Simulation summary

[transition-state theory on PBEsol with r2SCAN+rVV10's prefactor] In adatom on Al(110) (remark: the same calculation in r2SCAN+rVV10 missed its lab check on barriers): hop frequency per pathway in the second easiest direction at 25 °C = 1.4 s⁻¹, hop frequency per pathway in the second easiest direction at 100 °C = 370 s⁻¹, hop frequency per pathway in the second easiest direction at 250 °C = 220000 s⁻¹, hop frequency per pathway in the second easiest direction at 400 °C = 7.6e+06 s⁻¹
[transition-state theory on PBEsol with r2SCAN+rVV10's prefactor] Au/wurtzite ZnO(10-10) (single adatom, bare surface) (remark: the same calculation in r2SCAN+rVV10 missed its lab check on barriers): hop frequency per pathway in the second easiest direction at 25 °C = 1200 s⁻¹, hop frequency per pathway in the second easiest direction at 100 °C = 98000 s⁻¹, hop frequency per pathway in the second easiest direction at 250 °C = 1.5e+07 s⁻¹, hop frequency per pathway in the second easiest direction at 400 °C = 2.4e+08 s⁻¹
[transition-state theory on r2SCAN+rVV10] Pb adatom on bare InP(110) (remark: this method missed its lab check on barriers): hop frequency per pathway in the second easiest direction at 25 °C = 0.00010 s⁻¹, hop frequency per pathway in the second easiest direction at 100 °C = 0.18 s⁻¹, hop frequency per pathway in the second easiest direction at 250 °C = 920 s⁻¹, hop frequency per pathway in the second easiest direction at 400 °C = 100000 s⁻¹
[transition-state theory on RPBE with PBEsol's prefactor] Co adatom on Ru(10-10) (remark: the same calculation in r2SCAN+rVV10 missed its lab check on barriers; the slab's magnetism may be an artefact): hop frequency per pathway in the second easiest direction at 25 °C = 0.0053 s⁻¹, hop frequency per pathway in the second easiest direction at 100 °C = 4.6 s⁻¹, hop frequency per pathway in the second easiest direction at 250 °C = 10000 s⁻¹, hop frequency per pathway in the second easiest direction at 400 °C = 760000 s⁻¹
[transition-state theory on rev-vdW-DF2 with r2SCAN+rVV10's prefactor] Au adatom on bare GaAs(110) (remark: the same calculation in r2SCAN+rVV10 missed its lab check on barriers): hop frequency per pathway in the second easiest direction at 25 °C = 0.00035 s⁻¹, hop frequency per pathway in the second easiest direction at 100 °C = 0.48 s⁻¹, hop frequency per pathway in the second easiest direction at 250 °C = 1800 s⁻¹, hop frequency per pathway in the second easiest direction at 400 °C = 170000 s⁻¹